{"compound": "AlCo3", "space_group": "P-3m1, trigonal", "method": "PBE", "net moment [μB per atom]": 0.0}
{"compound": "VTiHf2O8", "space_group": "Cm, monoclinic", "method": "PBE+U", "net moment [μB per atom]": 0.1}